At the rSCAN level, cadmium tin phosphide (CdSnP2) [P-4m2] shows a hole conductivity effective mass (directional harmonic mean) of 0.103 m0 and a median photon energy hν for optical transitions of 3.903 eV.
According to r²SCAN, VCrB2 [Amm2] (biaxially strained by +0.75% in the (001) plane) has a length of lattice vector a of 2.949 Å, a unit-cell parameter b of 2.996 Å, a c lattice constant of 7.868 Å, a mass density of 5.950 g/cc, a mean nearest-neighbor separation of 1.992 Å and a distance from chromium to the closest atom in its first coordination shell of 2.199 Å.